First-principles data

DD-PBE0 on HSE06 geometries run on BN (F-43m), vanadium (V, which isn't a vacancy) on B's site, charge -1, spin 3/2, about C3v symmetry, nucleus: N with 4 B at 1.53 to 1.57 Å, 4.03 Å from the atom with the most spin, mean of 3 alike finished: ¹⁴N Fermi contact hyperfine constant = 4.29 MHz, nitrogen-14 anisotropic hyperfine parameter (A∥ − a)/2 = 0.17 MHz, e²Qq/h (¹⁴N) = -0.53 MHz, net spin within the atom's Voronoi cell = 0.009 electrons